According to PBEsol, Ge2BiSbTe5 (Cm, #8) (remark: doubtful: the cell and its end members may not have kept one structure) has an enthalpy of mixing ΔH_mix from the Cm end members Ge2Bi2Te5 and Ge2Sb2Te5 of 2.264 meV per atom.